- anhydrite (CaSO4) in Cmcm, +1.6% uniaxial strain along [100]: mBJ electron effective mass 2.75 m_e
- Li₆SbBi in R-3m, +1% biaxial strain in the (0001) plane: SCAN electron effective mass 0.33 m_e
- WMoSe2Te2 in P-6m2: PBE+D3(BJ) hole mass (harmonic mean over directions) 0.769 m_e
- HfSi₃O₈ in Cmmm: PBE density 5.882 g/cm³, mean distance to the nearest neighbour 1.825 Å, lattice constant a 6.083 Å, lattice constant b 6.333 Å, lattice constant c 5.727 Å, mean distance from the Hf site to its 6 nearest neighbours 2.034 Å
- LaYAl₂O₆ in I-42m, -1.5% biaxial strain in the (001) plane: PBEsol volume 10.3 Å³/atom
- MgZnSi₂O₆ in Cm, +0.5% biaxial strain in the (100) plane: PBEsol volume 10.2 Å³/atom
- LuBiAl2O6 in P4/mmm, at 2.5 GPa: PBE lattice constant a 5.267 Å, lattice constant c 3.713 Å, density 8.607 g/cm³, mean distance to the nearest neighbour 2.010 Å, shortest distance from O to its first shell of neighbours 1.857 Å, longest distance from O to its first shell of neighbours 1.863 Å
- LuScSi2O7 in C2/m, C2 order with 67% unlike pairs: r²SCAN volume 12.0 Å³/atom
- HfTiGe₂Si₂ in C2: PBEsol density of states within about 0.2 eV of the Fermi level 0.339 states/eV per atom
- Ti3Nb2N5 in R-3m: r2SCAN+rVV10 (remark: doubtful: it includes the strain energy of another functional's geometry) formation energy -1.66 eV/atom
- Au₂BiCl in R3m: PBE density of states within about 0.2 eV of the Fermi level 0.327 states/eV per atom, mean Fermi velocity 5.258 10⁵ m/s
- MgZnO₂ in P3m1: GW (G₀W₀@PBE) computed band gap 3.41 eV [measured: Mg0.5Zn0.5O (alloy): band gap 4.5 eV (film)]
- GaAl₇P₈ in Pm: GFN1-xTB (tight binding) elastic Debye temperature 463.9 K
- HfZrSe₄ in P-3m1, +2% biaxial strain in the (0001) plane: PET-OMAD-S+D3(BJ) (machine-learned potential) (remark: without LO-TO splitting) highest zone-center phonon 260 cm-1
- La₂NiTi₃O₁₀ in I-4m2, +3% biaxial strain in the (110) plane: SevenNet-0 (machine-learned potential) energy relative to the unstrained cell 14.17 meV/atom, mean in-plane stress, positive in tension 5.921 GPa
- Ba₂TiZrO₆ in P4/mmm, -1% uniaxial strain along [100]: r²SCAN electron effective mass 0.67 m_e